First-principles data

We ran TM on Y4Te3S4 (space group No. 12) and found that its theoretical energy gap is 1.51 eV. We ran r2SCAN meta-GGA on zinc-blende CdSe (space group F-43m) (+1.5% uniaxial strain along [111]) and found that its lattice constant a is 6.150 Å, its ρ_calc is 5.466 g/cm3, its average nearest-neighbor distance ⟨dNN⟩ is 2.661 Å, its minimum first-shell distance around Cd is 2.661 Å, its d_max from Cd to its first coordination shell is 2.669 Å and its average lateral strain is -0.463 %. In experiments on unstrained CdSe (cubic, F-43m), a = 6.05 Å (300 K). In experiments on unstrained CdSe (zincblende, F-43m), the density is 5.74 g/cm³ (300 K).